Crystal; Symmetry; System; Theory; Result; measured
orthorhombic GaSc2YN4; Cmmm, orthorhombic; -2.4% (001) biaxial strain, out-of-plane dimension fixed; r2SCAN meta-GGA; "average nearest-neighbor distance ⟨d_NN⟩ 2.207 Å; smallest first-neighbour distance of gallium 2.149 Å; longest Ga–neighbour distance in the first coordination sphere 2.227 Å"; -
cubic VGe; P2_13, cubic; -; HISS; DOS near E_F (about ±0.2 eV) 0.282 states/eV per atom; -
AgAuIn2S4; I-4; -; r2SCAN meta-GGA; calculated energy gap 0.2 eV; -
cubic AlIrHfMg; F-43m, cubic; -; DFT (PBEsol); "softest optical mode frequency at q = 0 (negative if unstable) 139.2 cm⁻¹; orientationally averaged electronic relative permittivity ε_r,∞ 18.03; zero-frequency electronic refractive index (directional average) 4.246; double refraction (n_e − n_o) 0.000"; -
Ba2MnCo3Sb4; C222; -; DFT (PBEsol); magnetic moment per atom 0.5 μ_B/atom; -
monoclinic InCdTi10; C2/m, monoclinic; -; DFT (PBEsol); "speed of sound (longitudinal, polycrystalline) 5.526 km s⁻¹; polycrystalline transverse sound velocity 2.776 km s⁻¹; Debye temperature Θ_D from the average sound velocity 359.2 K"; -
TiMo2Si2C5; P3m1; -; PET-MAD-S 1.6 (machine-learned potential); incompressibility 202 GPa; -
tetragonal FeGe2; I4/mcm, tetragonal; [001] axis strained uniaxially by -2.4%; TM; "DOS near E_F (about ±0.2 eV) 0.388 states/eV per atom; spin polarization around the Fermi energy -3.55 %; largest single-site spin moment (m_max) 1.444 Bohr magnetons"; unstrained FeGe2 (I4/mcm): ordered moment = 1 μB (for Fe, 4.2 K, approximate)
orthorhombic AgGeNO; Pmc2_1, orthorhombic; -; mBEEF; electron band mass 0.39 m_0; -
antiperovskite TlY3C; -; -; DFT (PBEsol); incompressibility 84 GPa; -
orthorhombic PtSrO3; Cmcm, orthorhombic; -; MACE-MPA-0 (machine-learned potential); softest optical mode frequency at q = 0 (negative if unstable) 80.69 cm⁻¹; -
K2TaNbO6; Imm2; -; HSE06+BSE; "ground-state direct-exciton binding energy 0.408 eV; refractive index n at 589 nm with electron-hole interaction 2.355"; KTa0.5Nb0.5O3 (alloy): refractive index = 2.275 (film, at 488 nm)